Task: estimate the HSE06 on r2SCAN geometries result for an In atom (bonded to 5 O; 3.33 Å from the defect) (the lower in coupling of 2 such) at an O vacancy holding two H (charge 0; as two H on metals; the missing O was bonded to 1 In and 3 Zn; nearest metals In at 2.0 Å, Zn at 2.1 Å, Zn at 2.1 Å, Zn at 2.3 Å and In at 3.3 Å) in amorphous In-Zn oxide (In:Zn = 1:3) (remark: such values missed their lab check, which had only other elements; a learned potential made the glass).
Answer: ¹¹⁵In quadrupolar coupling constant C_Q 110 MHz

Q: What does LAK on r2SCAN geometries give for an In atom (bonded to 5 O; 3.76 Å from the defect) at an O vacancy (charge +2; the missing O was bonded to 3 In and 1 Ga; nearest metals In at 2.3 Å, In at 2.4 Å, Ga at 2.4 Å, In at 2.5 Å and Ga at 3.7 Å) in a-InGaZnO (In:Ga:Zn = 3:2:1) (remark: such values missed their lab check, which had only other elements; a learned potential made the glass)?
A: The ¹¹⁵In quadrupolar coupling constant C_Q is 230 MHz.

Q: What does r²SCAN give for an In atom (bonded to 5 O; 3.51 Å from the defect) at an O vacancy holding two H (charge 0; as two H on metals; the missing O was bonded to 2 In and 1 Zn; nearest metals Zn at 2.0 Å, In at 2.2 Å, In at 2.5 Å, Zn at 2.7 Å and In at 3.5 Å) in amorphous In-Zn-O with In:Zn = 5:1 (remark: such values missed their lab check, which had only other elements; a learned potential made the glass; includes a lasting rearrangement of the glass)?
A: The ¹¹⁵In quadrupolar coupling constant C_Q is -176 MHz and the EFG asymmetry parameter η is 0.45.

Q: What does r²SCAN give for an In atom (bonded to 5 O at 2.07 to 2.30 Å) in amorphous In-Ga oxide (In:Ga = 1:5) (defect-free, quenched sample 3) (remark: such values missed their lab check, which had only other elements; a learned potential made the glass)?
A: The ¹¹⁵In quadrupolar coupling constant C_Q is 88 MHz and the EFG asymmetry parameter η is 0.58.

Task: estimate the r²SCAN result for an In atom (bonded to 5 O; 2.56 Å from the defect) at interstitial H (charge -1; as a hydroxyl; nearest metals In at 2.6 Å, In at 2.7 Å, In at 2.7 Å, In at 2.9 Å and In at 3.5 Å) in In2O3 (amorphous) (remark: such values missed their lab check, which had only other elements; a learned potential made the glass; it may ionize in a larger cell; metals trap two of the electrons, and in HSE06 such forms are almost never as stable as charge +1; includes a lasting rearrangement of the glass).
Answer: ¹¹⁵In quadrupolar coupling constant C_Q 363 MHz and EFG asymmetry parameter η 0.55

Q: What does HSE06 on r2SCAN geometries give for an In atom (bonded to 4 O and 1 H; to 5 O without the defect; 2.12 Å from the defect) at an O vacancy holding one H (charge +1; as H on metal; the missing O was bonded to 3 In; nearest metals In at 2.1 Å, In at 2.2 Å, In at 2.2 Å, In at 3.0 Å and In at 3.5 Å) in a-InGaZnO (In:Ga:Zn = 4:1:1) (remark: such values missed their lab check, which had only other elements; a learned potential made the glass)?
A: The ¹¹⁵In quadrupolar coupling constant C_Q is 418 MHz.

Task: estimate the HSE06 on r2SCAN geometries result for an In atom (bonded to 6 O; 3.80 Å from the defect) at an O vacancy holding one H (charge +1; as H on metal; the missing O was bonded to 1 In, 2 Ga and 1 Zn; nearest metals Ga at 1.8 Å, In at 2.3 Å, Ga at 2.8 Å, Zn at 2.9 Å and Zn at 3.2 Å) in amorphous In-Ga-Zn oxide (In:Ga:Zn = 1:4:1) (remark: such values missed their lab check, which had only other elements; a learned potential made the glass).
Answer: ¹¹⁵In quadrupolar coupling constant C_Q 205 MHz

Task: estimate the r²SCAN result for an In atom (bonded to 5 O; 3.74 Å from the defect) at an O vacancy with one H 2.3 Å away (charge +1; as H on metal; the missing O was bonded to 1 In, 1 Ga and 1 Zn; the metals nearest to the vacant site are In at 2.1 Å, Zn at 2.4 Å, Ga at 3.3 Å, In at 3.5 Å and Zn at 3.7 Å) in amorphous InGaZnO4 with a low mass density of 5.24 g cm⁻³ (remark: such values missed their lab check, which had only other elements; a learned potential made the glass; includes a lasting rearrangement of the glass).
Answer: ¹¹⁵In quadrupolar coupling constant C_Q 255 MHz and EFG asymmetry parameter η 0.19